BEEF-vdW predicts that SrMg2As2(10-11) (P-3m1) (6.8 Å slab) has an E_surf of 0.54 J/m^2.

DFT (r2SCAN) gives Ga substituting for Ni (next to 6 Te) in Ni2SbTe3 (P-3m1) (1 in 12) a cell length a of 7.794 angstrom, a unit-cell parameter c of 5.310 angstrom, a mean dopant–neighbour distance over the 6 closest atoms of 2.812 angstrom and a per-atom volume change ΔV/V0 of 2.056 %.

DFT (PBEsol) predicts that Mg5BeS3Te3 (Cm) has an energy at which optical absorption first reaches 10 per micrometre of 3.370 eV, a reflectance at 589 nm of 20.80 %, an index of refraction at 589 nm of 2.677, a 589 nm extinction coefficient of 0.001, an index of refraction at 193 nm of 1.828 and a 193 nm extinction coefficient of 2.138.

DFT (r2SCAN) gives the (010) surface of Ag3Cd2BiO6 (C2/m) (15.2 Å film) an E_surf of 0.63 J/m^2.

r²SCAN+SOC predicts that a neutral hafnium vacancy (V_Hf) in HfZrTiTe6 (P3m1) (36-atom simulation cell) has a DOS within ~0.4 eV of EF of 0.452 states/eV per atom.

HISS predicts that a film with its surfaces parallel to the (10-11) planes of SrZn2 (~14 Å thick, outermost Sr replaced by Ca) has a DOS within ~0.2 eV of EF of 0.607 states/eV per atom.

DFT (r2SCAN) predicts that ruthenium incorporated on the silver sublattice (Ru_Ag) in AgAlS2 (P3m1) (substituted fraction x = 1/9) (remark: doubtful: it includes the strain energy of another functional's geometry) has a substitution energy of 2.36 eV.

DFT (PBEsol) predicts that Gd3CuO6 (P-1) has a polycrystalline shear wave velocity of 2.661 km s⁻¹ and a Debye characteristic temperature from elastic data of 376.4 K.

DFT (r2SCAN) predicts that SrAgGe3(100) (I4mm) (4.5 Å slab) (remark: doubtful) has an electron work function of 4.16 eV.

HSEsol predicts that HgZnTe2(010) (Pna21) (8.9 Å slab) has a calculated lowest direct bandgap of 2.039 eV.

BEEF-vdW predicts that InSn (I41/amd) has a calculated bandgap of 0.00 eV. Measurements on InSn (phase not stated) find a band gap of 0 eV (a metal, no gap).

DFT (PBEsol) gives Ti3Cr2N5(001) (Immm) (21.9 Å slab) an electron work function of 3.43 eV.